Simulation summary

α-cristobalite SiO2(101) with a single-silanol density of 4.9 nm⁻², band of the Ta-O stretch of OH bonded to Hf and Ta (one mode per cell) at the reacting site after the step Ta-O-H* + HfCl4 → Ta-O-HfCl3* + HCl (earlier: TaCl5 binds at O-H and loses Cl as HCl, then H2O replaces the grafted group's Cl with OH, releasing HCl (four times)), cell covering 1.6 square nanometres by GGA-PBEsol (remark: not checked against measurements; the product may have lower forms) → infrared intensity (per cell, field normal to the surface) 75 km/mol